## monoclinic LaYLu₄N₆ (C2)
PET-MAD-S 1.6 (machine-learned potential) results
remark: doubtful: the cell and its end members may not have kept one structure
enthalpy of mixing ΔH_mix from the C2/m end members LaY₅N₆ and LaLu₅N₆: 5.359 meV/atom